Calculated properties

La3GeN, (100) film, about 10 Å thick (on the ordered crystal's own axes) by hybrid DFT (HSE06) → density of states within about 0.2 eV of the Fermi energy 0.613 states/eV per atom
zinc blende InAs (F-43m), Hg at the In position, 1 out of 16 by optB86b-vdW (remark: doubtful: it includes the strain energy of another functional's geometry) → substitutional energy 1.12 eV
In7As2Sb5 (P1) by DFT (r2SCAN) → unit cell dimension a 4.548 Å, lattice parameter b 10.16 Å, cell length c 11.14 Å
Ag5Cu2 (R-3m), Zn at the Ag position (site 1 of 3), 1 out of 20 by r2SCAN+D3(BJ) (remark: doubtful) → density of states within about 0.4 eV of the Fermi energy 0.237 states/eV per atom
Sn2TeSeO10 (C2) by MACE-MPA-0 (machine-learned potential) → incompressibility 47 GPa
Al2SSe2 (110) (Imm2), 10.8 Å thick film by DFT (r2SCAN) → γ_surf 0.49 J/m2
Pd3PtTe6 (Cm) by DFT (r2SCAN) → theoretical bandgap energy 0.00 eV
Zr2TiGeO8 (P1), neutral Zr vacancy (site 1 of 2), 36-atom cell by DFT-PBEsol → net μ_spin per cell 4 μB, maximum spin magnetic moment on a single atom 0.955 μB